Simulation summary

wurtzite AlN (space group P63mc), C on N's site next to Y on Al's site, charge 0, spin 1/2, about C3v symmetry; r2SCAN on HSE06 geometries; integrated spin density summed over all Al sites 0.03 electrons; integrated spin density summed over all C sites 0.69 electrons; integrated spin density summed over all N sites 0.17 electrons; integrated spin density summed over all Y sites 0.10 electrons